{"formula": "PtPdTe2Se2", "sg": "P2, #3", "case": "superlattice, 2/2 stacking", "xc": "rSCAN", "density of states within about 0.4 eV of the Fermi level [states/eV per atom]": 0.368}
{"formula": "FeRuSiP", "sg": "Pm, #6", "case": "superlattice, 1/1 stacking", "xc": "DFT-PBE", "density of states within about 0.4 eV of the Fermi level [states/eV per atom]": 0.574, "spin polarisation near the Fermi level [%]": -16.69, "largest spin moment on one atom [μB]": 0.710}
{"formula": "HfSnH4", "sg": "R-3m, #166", "xc": "DFT-PBEsol", "density of states within about 0.4 eV of the Fermi level [states/eV per atom]": 0.269}
{"formula": "Nb2CN", "sg": "P4/nmm", "xc": "DFT-PBEsol", "density of states within about 0.4 eV of the Fermi level [states/eV per atom]": 0.413}
{"formula": "Ta2CN", "sg": "Pmm2, #25", "xc": "DFT-PBE", "density of states within about 0.4 eV of the Fermi level [states/eV per atom]": 0.521}
{"formula": "Li2BSb", "sg": "Fm-3m, #225", "xc": "DFT (LDA)", "remark": "doubtful", "density of states within about 0.4 eV of the Fermi level [states/eV per atom]": 0.237}
{"formula": "MnFeCo2Pt2Ni2", "sg": "Pmmm, #47", "case": "superlattice, 1/1 stacking", "xc": "DFT (LDA)", "density of states within about 0.4 eV of the Fermi level [states/eV per atom]": 1.105, "spin polarisation near the Fermi level [%]": -15.48, "largest spin moment on one atom [μB]": 3.046}
{"formula": "α-ZrSi", "xc": "DFT-PBE", "remark": "doubtful: the average over energy may be far from the value at the Fermi level itself, and can even change the other way", "density of states within about 0.4 eV of the Fermi level [states/eV per atom]": 0.305}
{"formula": "ZrTaCN", "sg": "P4/mmm, #123", "xc": "optB88-vdW", "density of states within about 0.4 eV of the Fermi level [states/eV per atom]": 0.322}
{"formula": "PdNiSiGe", "sg": "P2_1, #4", "case": "superlattice, 2/2 stacking", "xc": "SCAN", "density of states within about 0.4 eV of the Fermi level [states/eV per atom]": 0.313}
{"formula": "LaPt2GeSi", "sg": "P4/nmm, #129", "xc": "optB88-vdW", "density of states within about 0.4 eV of the Fermi level [states/eV per atom]": 0.497}
{"formula": "ordered ZrSnS2Se0.5Te1.5", "sg": "Cm, #8", "case": "superlattice, 1/1 stacking", "xc": "DFT-r2SCAN", "density of states within about 0.4 eV of the Fermi level [states/eV per atom]": 0.196}
{"formula": "Nb6GaSb", "sg": "Pm-3, #200", "case": "superlattice, 1/1 stacking", "xc": "PW91", "remark": "doubtful", "density of states within about 0.4 eV of the Fermi level [states/eV per atom]": 1.062}
{"formula": "Ti3AlC", "sg": "Pm-3m, #221", "xc": "DFT-PBEsol", "density of states within about 0.4 eV of the Fermi level [states/eV per atom]": 0.643}
{"formula": "ordered Ga1.5Al0.5NP", "sg": "Cm, #8", "xc": "DFT (LDA)", "density of states within about 0.4 eV of the Fermi level [states/eV per atom]": 0.062}
{"formula": "AgPd", "sg": "P3m1, #156", "case": "superlattice, 4/4 stacking", "xc": "revPBE", "remark": "doubtful", "density of states within about 0.4 eV of the Fermi level [states/eV per atom]": 0.882}
{"formula": "ordered Pt3Sb0.5As0.5", "sg": "I4mm, #107", "case": "superlattice, 1/1 stacking", "xc": "DFT-PBEsol", "density of states within about 0.4 eV of the Fermi level [states/eV per atom]": 0.469}
{"formula": "Zr2TaNbN4", "sg": "P21/m", "case": "2 + 2 superlattice", "xc": "WC", "density of states within about 0.4 eV of the Fermi level [states/eV per atom]": 0.349}
{"formula": "WTiIr2", "sg": "Pmm2, #25", "xc": "DFT-PBE", "density of states within about 0.4 eV of the Fermi level [states/eV per atom]": 0.912}
{"formula": "Fe2PtNi", "sg": "P4/mmm, #123", "xc": "LAK", "density of states within about 0.4 eV of the Fermi level [states/eV per atom]": 0.557, "spin polarisation near the Fermi level [%]": -57.93, "largest spin moment on one atom [μB]": 3.112}
{"formula": "Eu2STe", "sg": "P4/mmm", "xc": "DFT-PBE", "density of states within about 0.4 eV of the Fermi level [states/eV per atom]": 0.198, "spin polarisation near the Fermi level [%]": 83.03, "largest spin moment on one atom [μB]": 7.043}
{"formula": "Ni2MnFe", "sg": "P-6m2, #187", "case": "superlattice, 1/1 stacking", "xc": "DFT-r2SCAN", "density of states within about 0.4 eV of the Fermi level [states/eV per atom]": 0.819, "spin polarisation near the Fermi level [%]": -41.16, "largest spin moment on one atom [μB]": 3.052}
{"formula": "CrFeCN", "sg": "P3m1, #156", "case": "superlattice, 2/2 stacking", "xc": "BLYP", "density of states within about 0.4 eV of the Fermi level [states/eV per atom]": 0.726, "spin polarisation near the Fermi level [%]": 0.24, "largest spin moment on one atom [μB]": 2.162}
{"formula": "Zr2Ti2NbWN6", "sg": "P3m1, #156", "case": "superlattice, 2/2 stacking", "xc": "DFT-r2SCAN", "density of states within about 0.4 eV of the Fermi level [states/eV per atom]": 0.426}
{"formula": "Tc", "sg": "Fm-3m", "xc": "WC", "density of states within about 0.4 eV of the Fermi level [states/eV per atom]": 1.108, "Drude plasma energy (mean over directions) [eV]": 10.34, "resistivity times mean free path, ρλ (mean over directions) [10⁻¹⁶ Ω m²]": 3.516}
{"formula": "TaNbGa6", "sg": "Cmmm", "case": "1 + 1 superlattice", "xc": "DFT-PBEsol", "density of states within about 0.4 eV of the Fermi level [states/eV per atom]": 0.232}
{"formula": "CoNi3Si8", "sg": "C2/m, #12", "xc": "DFT (LDA)", "density of states within about 0.4 eV of the Fermi level [states/eV per atom]": 0.196}
{"formula": "HfTiWMoSi4", "sg": "Pmm2", "case": "1 + 1 superlattice", "xc": "DFT (LDA)", "density of states within about 0.4 eV of the Fermi level [states/eV per atom]": 0.464}
{"formula": "FeNiB2", "sg": "Pmc21", "xc": "DFT-r2SCAN", "density of states within about 0.4 eV of the Fermi level [states/eV per atom]": 0.358}
{"formula": "VSnSe2S2", "sg": "P-3m1, #164", "case": "superlattice, 4/4 stacking", "xc": "DFT (LDA)", "density of states within about 0.4 eV of the Fermi level [states/eV per atom]": 0.530, "spin polarisation near the Fermi level [%]": 50.01, "largest spin moment on one atom [μB]": 1.085}
{"formula": "In2MnAlO6", "sg": "P-6m2, #187", "case": "superlattice, 1/1 stacking", "xc": "DFT-PBEsol", "density of states within about 0.4 eV of the Fermi level [states/eV per atom]": 0.088, "spin polarisation near the Fermi level [%]": -13.69, "largest spin moment on one atom [μB]": 3.305}
{"formula": "WHfO4", "sg": "Cmmm, #65", "xc": "DFT-r2SCAN", "density of states within about 0.4 eV of the Fermi level [states/eV per atom]": 0.623}